Calculated properties

* P on C's site with added H near the interface of SiO2 on the polar faces of 4H-SiC, 3.8 Å into the 4H-SiC from interface 1, the Si face, (0001), of 4H-SiC against SiO2: HSE06 (remark: one site in one model; the passivant doesn't stay bonded at the defect; not checked against measurements) passivation reaction energy referenced to H2 molecules, with the Fermi level at midgap of 4H-SiC (negative = exothermic) 1.98 eV
* 4H-SiC [P63mc], B on C's site next to interstitial F, 4H polytype, charge -1, spin 1/2, on the quasi-cubic site of C, about Cs symmetry, nucleus: Si with 1 F at 1.88 Å, 3 C at 1.88 to 1.94 Å and 1 B at 2.03 Å, 2.03 Å from the atom with the most spin, mean of 2 alike: r2SCAN on HSE06 geometries (remark: this charge is never the stable one) site spin magnetisation (Voronoi-cell integration) 0.057 electrons
* Mg3CdTe4 [P-43m, no. 215], Ar interstitial (Ar_i), chemically ordered alloy, elemental reservoirs (Δμ_i = 0 for all species): rev-vdW-DF2 with HSE06 band edges (remark: a lower state may be missing; not checked against measurements) defect formation energy at mid-gap 1.66 eV, most stable charge state with the Fermi level at midgap 0.00 e
* amorphous indium zinc oxide with an atomic In:Zn ratio of 1:1, O atom (bonded to 1 In and 2 Zn; 3.74 Å from the defect) at an O vacancy (charge 0; the missing O was bonded to 1 In and 2 Zn; nearest metals Zn at 1.4 Å, Zn at 1.7 Å, In at 1.9 Å, Zn at 3.4 Å and Zn at 3.5 Å): HSE06 on r2SCAN geometries (remark: such values missed their lab check; a learned potential made the glass) ¹⁷O quadrupole coupling constant (C_Q) 5.10 MHz
* CH3CH2OH* → CH2CH2OH* + H* on Ru(0001) already carrying 2.9 × 10¹⁴ CH2CHCH2/cm², supercell area of 1.02 nm²: optB88-vdW//rev-vdW-DF2 (remark: not checked against measurements) energy of reaction with all species adsorbed separately -0.02 eV
* low-density amorphous InGaZnO4 (5.53 g/cm³), Ga atom (bonded to 4 O; 3.78 Å from the defect) at interstitial H (charge +1; as a hydroxyl; nearest metals Ga at 2.3 Å, Zn at 2.4 Å, Zn at 2.5 Å, Zn at 2.5 Å and Ga at 2.9 Å): LAK on r2SCAN geometries (remark: such values missed their lab check; a learned potential made the glass) ⁷¹Ga quadrupolar coupling constant C_Q 23.9 MHz
* hydroxylated α-cristobalite SiO2(101) (single silanols, 4.9 OH/nm²), O atom (in C2H6OSSb; bonded to C and Sb; accepting an H bond from O) of the adsorbed product of the step O-Sb(OEt)2* + H2S → O-Sb(OEt)(SH)* + EtOH (earlier: Sb(OEt)3 binds at O-H and loses OEt as EtOH), surface coverage 0.61 nm⁻²: r2SCAN on r2SCAN+rVV10 geometries (remark: the product may have lower forms; less sure, as electrons probably drifted into a level that the hole pulls down) Bader atomic charge q(O) in the core-hole final state, hole charge counted -0.71 e, increase in the adsorbate's Bader electron population with the core hole (an overestimate of the charge transfer) 0.14
* otherwise Cl-passivated Si(001)-(2 × 1) surface, reaction I* + H* → HI(g) (recombinative desorption) at the two atoms of one dimer (Ge-I and Ge-H), cell area 2.36 nm²: transition-state theory on HSE06-D3(BJ)//r2SCAN+rVV10 (remark: r2SCAN+rVV10 missed its lab check on barriers; the products lie above the transition state) log₁₀ k at 400 °C (barrier crossing, k in s⁻¹) 0.9, log₁₀ k at 600 °C (barrier crossing, k in s⁻¹) 3.7, log₁₀ k at 800 °C (barrier crossing, k in s⁻¹) 5.6, log₁₀ k at 1000 °C (barrier crossing, k in s⁻¹) 6.8